First-principles data

crystal & case & method & remark & result \\
\hline
theta-Al2O3 & interstitial H neighboring a F-for-O substitution (H_i–F_O), charge-state-specific ground-state geometry & r²SCAN & not checked against measurements & lowest principal value of the elastic dipole (positive if it expands the crystal) (charge 0) 2.7 eV; middle principal value of the elastic dipole (positive if it expands the crystal) (charge 0) 7.8 eV; highest principal value of the elastic dipole (positive if it expands the crystal) (charge 0) 11.8 eV \\
C at the Σ3 (112)[1-10] symmetric tilt grain boundary in fcc Ir & one solute atom per 0.72 nm² & PBEsol & only its sign in r2SCAN was checked against measurements & Rice-Wang change in the work of separation per solute atom (negative if embrittling) (solute at its most stable site on either fracture surface) -1.26 eV \\